According to HSE06+D3(BJ), a two-dimensional structure of GeTe$_4$Ti [Cmc2$_1$, orthorhombic] (number of layers: 2) has an electron affinity (EA) of 3.9 eV.
According to DFT-r2SCAN, a two-dimensional structure of ordered Sn$_{0.5}$Ge$_{0.5}$Te (remark: doubtful) has an electron affinity (EA) of 3.2 eV.
At the DFT-PBEsol level, La$_2$O$_3$ (0001) [R$\bar{3}$c, rhombohedral] (5.1-Å-thick slab) shows an electron affinity (EA) of 1.0 eV. Measurements on La2O3 (P-3m1) find an electron affinity of 1.9 eV.
According to rVV10, a sheet of BiSeBr [P3m1] (4 layers) (remark: doubtful) has an electron affinity (EA) of 4.7 eV.
According to HSE06+D3, a two-dimensional structure of HgSe$_2$Te [C2/m, monoclinic] (number of layers: 3) has an electron affinity (EA) of 4.2 eV.
At the HSE03 level, a two-dimensional structure of InScTe$_3$ [Cmc2$_1$, orthorhombic] (1L) shows an electron affinity (EA) of 4.5 eV.
At the HISS level, CuKS (001) [Pnma, orthorhombic] (15.5-Å-thick slab) shows an electron affinity (EA) of 2.1 eV.
According to TM, AuLiP$_2$ (010) [C2/m, monoclinic] (4.8-Å-thick slab) has an electron affinity (EA) of 3.3 eV.
According to DFT-PBEsol, the (100) surface of In3Ga2AsSb4 [Imm2] (4.4 Å film) has an electron affinity (EA) of 4.0 eV.
According to DFT-HSE06, AgBr$_4$H$_2$Rb (010) [I222, orthorhombic] (12.1-Å-thick slab) has an electron affinity (EA) of 2.4 eV.
At the rVV10 level, a two-dimensional structure of H$_3$NaO$_2$ [Pbca, orthorhombic] (number of layers: 2) shows an electron affinity (EA) of 1.6 eV.
At the DFT-HSE06 level, CaO$_6$Sr$_5$ (010) [C2/m, monoclinic] (5.4-Å-thick slab) shows an electron affinity (EA) of 1.3 eV.
According to MVS, the (001) surface of KCN [Pmmn] (15.8 Å film) has an electron affinity (EA) of 1.4 eV.
According to DFT-HSE06, the (11-20) surface of CuIrS2 [R-3m] (7.1 Å film) has an electron affinity (EA) of 4.6 eV.
According to DFT-HSE06, a slab model of the (110) surface of K$_2$NiO$_2$ (ca. 11 Å thick, outermost nickel exchanged for cobalt) has an electron affinity (EA) of 1.4 eV.
According to DFT (LDA), CdHg$_2$Te$_3$ (100) [I$\bar{4}$m2, tetragonal] (9.2-Å-thick slab) has an electron affinity (EA) of 4.5 eV.